Ta5Nb5Ir2 in C2/m
functional: DFT (r2SCAN)
EFG V_zz (Ir): -12.7 ×10²¹ V/m²
EFG asymmetry parameter η at the Ir site: 0.22
Ir quadrupolar coupling constant C_Q (absolute value): 251 MHz
highest zero-field quadrupole resonance frequency of the Ir nuclei: 126 MHz

B10IrLa2 in Pbam
functional: DFT (r2SCAN)
EFG V_zz (Ir): -5.65 ×10²¹ V/m²
EFG asymmetry parameter η at the Ir site: 0.54

CoSc4Sn in C2/c
functional: DFT (r2SCAN)
EFG V_zz (Co): -1.04 ×10²¹ V/m²
EFG asymmetry parameter η at the Co site: 0.78
Co quadrupolar coupling constant C_Q (absolute value): 10.5 MHz
highest zero-field quadrupole resonance frequency of the Co nuclei: 2.11 MHz
EFG V_zz (Sn): 13.3 ×10²¹ V/m²
EFG asymmetry parameter η at the Sn site: 0.23

Zr4CuAu in P4/mmm
functional: DFT (r2SCAN)
EFG V_zz (Au): -18.4 ×10²¹ V/m²
EFG asymmetry parameter η at the Au site: 0.00

FeIr4Zn2Zr in P4/mmm
functional: DFT (r2SCAN)
EFG V_zz (Ir): -3.97 ×10²¹ V/m²
EFG asymmetry parameter η at the Ir site: 0.59
Ir quadrupolar coupling constant C_Q (absolute value): 78.2 MHz
highest zero-field quadrupole resonance frequency of the Ir nuclei: 41.3 MHz

PtY8Zn2 in C2/m
functional: DFT (r2SCAN)
EFG V_zz (Pt): 6.06 ×10²¹ V/m²
EFG asymmetry parameter η at the Pt site: 0.71

CaCoGa4Ir2 in R-3m
functional: DFT (r2SCAN)
EFG V_zz (Ir): -2.05 ×10²¹ V/m²
EFG asymmetry parameter η at the Ir site: 0.78
Ir quadrupolar coupling constant C_Q (absolute value): 40.4 MHz
highest zero-field quadrupole resonance frequency of the Ir nuclei: 22.1 MHz

Ag2GeHgS3Se in Cm
functional: DFT (r2SCAN)
EFG V_zz (Ge): 1.06 ×10²¹ V/m²
Ge quadrupolar coupling constant C_Q (absolute value): 5.00 MHz
highest zero-field quadrupole resonance frequency of the Ge nuclei: 0.816 MHz

Al2AuRh in Cm
functional: DFT (r2SCAN)
EFG V_zz (Au): 19.5 ×10²¹ V/m²
EFG asymmetry parameter η at the Au site: 0.52
Au quadrupolar coupling constant C_Q (absolute value): 257 MHz
highest zero-field quadrupole resonance frequency of the Au nuclei: 134 MHz

B2Ir5Mg2Nb in P4/mbm
functional: DFT (r2SCAN)
EFG V_zz (B): 0.15 ×10²¹ V/m²
EFG asymmetry parameter η at the B site: 0.05
B quadrupolar coupling constant C_Q (absolute value): 0.149 MHz
highest zero-field quadrupole resonance frequency of the B nuclei: 0.075 MHz

K2HgSnTe4 in I-42m
functional: r2SCAN+rVV10
EFG V_zz (Hg): -4.94 ×10²¹ V/m²
EFG asymmetry parameter η at the Hg site: 0.00

AuRhTa in Imm2
functional: DFT (r2SCAN)
EFG V_zz (Ta): 0.82 ×10²¹ V/m²
EFG asymmetry parameter η at the Ta site: 0.19
Ta quadrupolar coupling constant C_Q (absolute value): 62.5 MHz
highest zero-field quadrupole resonance frequency of the Ta nuclei: 13.3 MHz

BaPdPtSn2 in P4/nmm
functional: DFT (r2SCAN)
EFG V_zz (Pt): -2.18 ×10²¹ V/m²
EFG asymmetry parameter η at the Pt site: 0.00

Au3Ba2Sn6 in P-62m
functional: DFT (r2SCAN)
EFG V_zz (Au): -4.66 ×10²¹ V/m²
EFG asymmetry parameter η at the Au site: 0.11

CaGaInIr in Cmc21
functional: DFT (r2SCAN)
EFG V_zz (Ir): 9.55 ×10²¹ V/m²
EFG asymmetry parameter η at the Ir site: 0.17

Bi3PtSr3 in C2/m
functional: r2SCAN+rVV10
EFG V_zz (Pt): 13.8 ×10²¹ V/m²
EFG asymmetry parameter η at the Pt site: 0.19

GePtY in P-6m2
functional: DFT (r2SCAN)
EFG V_zz (Pt): 44.3 ×10²¹ V/m²
EFG asymmetry parameter η at the Pt site: 0.00

PtRh4V3 in Pmma
functional: DFT (r2SCAN)
EFG V_zz (Pt): -9.39 ×10²¹ V/m²
EFG asymmetry parameter η at the Pt site: 0.13

Br6Cs2HgNb in R-3m
functional: r2SCAN+rVV10
EFG V_zz (Hg): -4.70 ×10²¹ V/m²
EFG asymmetry parameter η at the Hg site: 0.14
Hg quadrupolar coupling constant C_Q (absolute value): 44.0 MHz
highest zero-field quadrupole resonance frequency of the Hg nuclei: 22.1 MHz

IrNb4Rh3 in Pmmm
functional: DFT (r2SCAN)
EFG V_zz (Ir): -4.08 ×10²¹ V/m²
EFG asymmetry parameter η at the Ir site: 0.35
Ir quadrupolar coupling constant C_Q (absolute value): 80.5 MHz
highest zero-field quadrupole resonance frequency of the Ir nuclei: 41.1 MHz

Ir2SiV in P4/mmm
functional: DFT (r2SCAN)
EFG V_zz (Ir): -2.34 ×10²¹ V/m²
EFG asymmetry parameter η at the Ir site: 0.82
Ir quadrupolar coupling constant C_Q (absolute value): 46.2 MHz
highest zero-field quadrupole resonance frequency of the Ir nuclei: 25.6 MHz

PtSb2 (platinum diantimonide) in Pnnm
functional: DFT (r2SCAN)
EFG V_zz (Pt): -3.57 ×10²¹ V/m²
EFG asymmetry parameter η at the Pt site: 0.75

Ca13Pt2 in P-1
functional: DFT (r2SCAN)
EFG V_zz (Pt): 1.66 ×10²¹ V/m²
EFG asymmetry parameter η at the Pt site: 0.53

AuCaCoP in P4/nmm
functional: DFT (r2SCAN)
EFG V_zz (P): 0.25 ×10²¹ V/m²